| Formula | Space group | Case | Method | Cleaving energy [J/m²] |
|---|---|---|---|---|
| CrI₃ | P3₁12, trigonal | 2D slab, number of layers: 1 | PBE+D3(BJ) | 0.27 |
| Sb2STe2 | R3m | sheet, 2 layers | PBE+D3(BJ) | 0.54 |
| Janus SnSSe | - | 2D slab, 5L | PET-OMat-S+D3(BJ) (machine-learned potential) | 0.35 |
| GeBi₂Te₄ | R3m, rhombohedral | 2D slab, number of layers: 1 | rVV10 | 0.47 |